We ran r²SCAN on tetragonal FePd5Cu4 intermetallic (P4/mmm, no. 123) and found that its shear modulus is 49.4 GPa, its Young's modulus is 136 GPa, its Poisson ratio is 0.37, its density is 10.5 g/cm³, its hydrostatic bulk modulus is 175 GPa and its universal anisotropy index is 6.1.